First-principles data

* rutile-type IrO2(100), 9.0 Å film: vdW-DF-cx work function 6.37 eV
* Ta2HfSr3O9 (space group No. 65): MACE-MPA-0 (machine-learned potential) bulk modulus 168 GPa
* SnSi2Ge3(11-20) (space group No. 156), 4.1 Å film, hydrogen-capped: GGA-PBEsol electron affinity 3.00 eV
* Al2NP (space group P3m1): HSE06 theoretical smallest direct gap 0.280 eV
* Bi2CdO6 (space group No. 31): HSE03 theoretical band gap 0.66 eV
* MgTe (space group No. 181), neutral Mg-site vacancy (V_Mg), 24-atom cell: r2SCAN+D3(BJ) (remark: doubtful: the moment doesn't fit the electron count, so bands are partly filled on this k-mesh) net spin moment of the cell 1.421 μB, largest spin moment on one atom 0.153 μB
* Hf2BiLiO6 (space group No. 146): LAK electron effective mass 0.61 electron masses
* TiO2(B), (001) surface, 12.5 Å film: GGA-PBE electron affinity 4.37 eV; vs lab value: TiO2 (phase not stated): electron affinity = 4.2 eV (approximate, solar cell photoanode)
* OsSe2 (space group Pa-3): GGA-PBEsol lattice constant a 5.931 Å, density 11.08 g/cm³, mean distance to the nearest neighbour 2.463 Å, shortest distance between two atoms 2.463 Å; vs lab value: a = 5.94 Å (C2 (pyrite type), diffraction)
* Sn4Cu (space group No. 68): MACE-MPA-0 (machine-learned potential) (remark: without LO-TO splitting) highest zone-center phonon 136 cm⁻¹
* AlNb2 (space group P63/mmc): GGA-PBEsol volume 16.8 Å³ per atom
* Zn2SSe (space group No. 115): PET-OMat-S (machine-learned potential) volume 21.9 Å³ per atom